With r2SCAN+rVV10, we obtain for a single Ni adatom on graphene under 3% of biaxial tension a d_min(adatom–C) at the saddle point of the lowest-energy hopping path of 1.90 Å, a transition-state height above the clean surface's topmost atom, for the lowest-barrier hop of 1.79 Å, a q_Bader at the saddle point of the easiest hop of 0.40 e and an absolute Hirshfeld spin moment of the adatom at the saddle point of the easiest hop of 0.00 μ_B.